DFT results

r2SCAN+rVV10 gives (H3O)In(HPO3)2 in P63mc (remark: has imaginary modes) a softest phonon mode frequency (negative if unstable) of -520 cm⁻¹, a phonon cutoff frequency of 3399 cm⁻¹ and a zone-center wavenumber νLO of the highest longitudinal mode of 3387 cm⁻¹.
DFT-r2SCAN predicts that AgInS2O8 in R-3 (remark: has imaginary modes) has a softest phonon mode frequency (negative if unstable) of -25 cm⁻¹, a phonon cutoff frequency of 1270 cm⁻¹ and a zone-center wavenumber νLO of the highest longitudinal mode of 1270 cm⁻¹.
DFT-r2SCAN gives BaCrO4 in Pnma (remark: has imaginary modes) a softest phonon mode frequency (negative if unstable) of -35 cm⁻¹, a phonon cutoff frequency of 1016 cm⁻¹ and a zone-center wavenumber νLO of the highest longitudinal mode of 1016 cm⁻¹.
r2SCAN+U predicts that Mn2YBaO5 in P4/mmm (remark: has imaginary modes) has a softest phonon mode frequency (negative if unstable) of -160 cm⁻¹.
DFT-r2SCAN predicts that PtPdLa2O6 in C2/m (remark: has imaginary modes) has a softest phonon mode frequency (negative if unstable) of -44 cm⁻¹, a phonon cutoff frequency of 669 cm⁻¹ and a zone-center wavenumber νLO of the highest longitudinal mode of 669 cm⁻¹.
r2SCAN+U predicts that NiSrF5 in C2/c (remark: has imaginary modes) has a softest phonon mode frequency (negative if unstable) of -23 cm⁻¹, a phonon cutoff frequency of 709 cm⁻¹ and a zone-center wavenumber νLO of the highest longitudinal mode of 709 cm⁻¹.
DFT-r2SCAN gives Bi2AgS3F in P21/m (remark: has imaginary modes) a softest phonon mode frequency (negative if unstable) of -17 cm⁻¹, a phonon cutoff frequency of 308 cm⁻¹ and a zone-center wavenumber νLO of the highest longitudinal mode of 308 cm⁻¹.
r2SCAN+rVV10 predicts that titanium disulfide (TiS2) in P63mc (remark: has imaginary modes) has a softest phonon mode frequency (negative if unstable) of -41 cm⁻¹.
DFT-r2SCAN predicts that Mn3FeAl4 in P4/mmm (remark: has imaginary modes) has a softest phonon mode frequency (negative if unstable) of -79 cm⁻¹ and a phonon cutoff frequency of 375 cm⁻¹.
DFT-r2SCAN gives Ba5Si8O21 in C2/c (remark: has imaginary modes) a softest phonon mode frequency (negative if unstable) of -58 cm⁻¹, a phonon cutoff frequency of 1201 cm⁻¹ and a zone-center wavenumber νLO of the highest longitudinal mode of 1201 cm⁻¹.
DFT-r2SCAN gives Cr5CuS8 in F-43m (remark: has imaginary modes) a softest phonon mode frequency (negative if unstable) of -17 cm⁻¹ and a phonon cutoff frequency of 377 cm⁻¹.
r2SCAN+rVV10 predicts that Au2ZnGeTe4 in I-42m (remark: has imaginary modes) has a softest phonon mode frequency (negative if unstable) of -12 cm⁻¹.
r2SCAN+rVV10 predicts that lead fluoroberyllate (PbBeF4) in Pnma (remark: has imaginary modes) has a softest phonon mode frequency (negative if unstable) of -51 cm⁻¹, a phonon cutoff frequency of 965 cm⁻¹ and a zone-center wavenumber νLO of the highest longitudinal mode of 965 cm⁻¹.
DFT-r2SCAN predicts that Sn3Co2Fe in Pmma (remark: has imaginary modes) has a softest phonon mode frequency (negative if unstable) of -81 cm⁻¹ and a phonon cutoff frequency of 272 cm⁻¹.
DFT-r2SCAN gives paraelectric cesium dihydrogen phosphate (remark: has imaginary modes) a softest phonon mode frequency (negative if unstable) of -778 cm⁻¹, a phonon cutoff frequency of 3053 cm⁻¹ and a zone-center wavenumber νLO of the highest longitudinal mode of 3043 cm⁻¹.
DFT-r2SCAN predicts that BaSi2O2N2 in Pbcn (remark: has imaginary modes) has a softest phonon mode frequency (negative if unstable) of -15 cm⁻¹ and a phonon cutoff frequency of 1092 cm⁻¹.
DFT-r2SCAN predicts that Co6ZrGe6 in P6/mmm (remark: has imaginary modes) has a softest phonon mode frequency (negative if unstable) of -63 cm⁻¹ and a phonon cutoff frequency of 361 cm⁻¹.
r2SCAN+rVV10 predicts that InMgLaSe3 in Cmcm (remark: has imaginary modes) has a softest phonon mode frequency (negative if unstable) of -23 cm⁻¹, a phonon cutoff frequency of 337 cm⁻¹ and a zone-center wavenumber νLO of the highest longitudinal mode of 337 cm⁻¹.
r2SCAN+U gives lanthanum chromite (LaCrO3) in Pm-3m (remark: has imaginary modes) a softest phonon mode frequency (negative if unstable) of -199 cm⁻¹, a phonon cutoff frequency of 819 cm⁻¹ and a zone-center wavenumber νLO of the highest longitudinal mode of 748 cm⁻¹.
r2SCAN+rVV10 gives MnSb4Se7 in C2/m (remark: has imaginary modes) a softest phonon mode frequency (negative if unstable) of -37 cm⁻¹, a phonon cutoff frequency of 233 cm⁻¹ and a zone-center wavenumber νLO of the highest longitudinal mode of 233 cm⁻¹.
DFT-r2SCAN gives CaHfO3 in P4/mbm (remark: has imaginary modes) a softest phonon mode frequency (negative if unstable) of -182 cm⁻¹, a phonon cutoff frequency of 849 cm⁻¹ and a zone-center wavenumber νLO of the highest longitudinal mode of 794 cm⁻¹.
DFT-r2SCAN gives V5S4 in I4/m (remark: has imaginary modes) a softest phonon mode frequency (negative if unstable) of -44 cm⁻¹ and a phonon cutoff frequency of 395 cm⁻¹.
DFT-r2SCAN predicts that Ta2CaLi2O7 in Cmcm (remark: has imaginary modes) has a softest phonon mode frequency (negative if unstable) of -99 cm⁻¹, a phonon cutoff frequency of 932 cm⁻¹ and a zone-center wavenumber νLO of the highest longitudinal mode of 932 cm⁻¹.
r2SCAN+U gives FeMg5O6 in C2/m (remark: has imaginary modes) a softest phonon mode frequency (negative if unstable) of -401 cm⁻¹, a phonon cutoff frequency of 680 cm⁻¹ and a zone-center wavenumber νLO of the highest longitudinal mode of 680 cm⁻¹.
DFT-r2SCAN predicts that Nb3InO9 in P21 (remark: has imaginary modes) has a softest phonon mode frequency (negative if unstable) of -16 cm⁻¹, a phonon cutoff frequency of 959 cm⁻¹ and a zone-center wavenumber νLO of the highest longitudinal mode of 959 cm⁻¹.
DFT-r2SCAN gives Ti3WN4 in Pm-3m (remark: has imaginary modes) a softest phonon mode frequency (negative if unstable) of -97 cm⁻¹ and a phonon cutoff frequency of 656 cm⁻¹.
DFT-r2SCAN gives Sr2Ca(PO4)2 in R-3m (remark: has imaginary modes) a softest phonon mode frequency (negative if unstable) of -55 cm⁻¹, a phonon cutoff frequency of 1198 cm⁻¹ and a zone-center wavenumber νLO of the highest longitudinal mode of 1197 cm⁻¹.
DFT-r2SCAN predicts that ZrTe3O8 in Ia-3 (remark: has imaginary modes) has a softest phonon mode frequency (negative if unstable) of -79 cm⁻¹ and a phonon cutoff frequency of 875 cm⁻¹.
DFT-r2SCAN gives NaMnSe2O8 in C2/m (remark: has imaginary modes) a softest phonon mode frequency (negative if unstable) of -87 cm⁻¹, a phonon cutoff frequency of 988 cm⁻¹ and a zone-center wavenumber νLO of the highest longitudinal mode of 988 cm⁻¹.
r2SCAN+U gives MoP2O7 in Pa-3 (remark: has imaginary modes) a softest phonon mode frequency (negative if unstable) of -253 cm⁻¹ and a phonon cutoff frequency of 1293 cm⁻¹.
r2SCAN+U gives V2HfO6 in Cm (remark: has imaginary modes) a softest phonon mode frequency (negative if unstable) of -59 cm⁻¹, a phonon cutoff frequency of 901 cm⁻¹ and a zone-center wavenumber νLO of the highest longitudinal mode of 886 cm⁻¹.
r2SCAN+rVV10 gives Rb2PdI6 in Fm-3m (remark: has imaginary modes) a softest phonon mode frequency (negative if unstable) of -14 cm⁻¹.